Calculated properties

Calculations on AlGaIr₄Be₂ (space group #166) (+0.8% biaxial strain in the (0001) plane) with PBEsol yield a near-Fermi-level density of states (DOS, window half-width ≈ 0.2 eV) of 0.272 states/eV per atom, a strain energy per atom of 2.024 meV/atom and an avg. in-plane stress (+ = tension) of 3.437 GPa.